Computed values

Ti3O5 [Cmcm], (001) facet, film 5.0 angstroms in thickness by r2SCAN → ionization potential 4.9 eV
Cu2InAlO4 [C2/m], (010) facet, film 6.1 angstroms in thickness by PBEsol → ionization potential 4.7 eV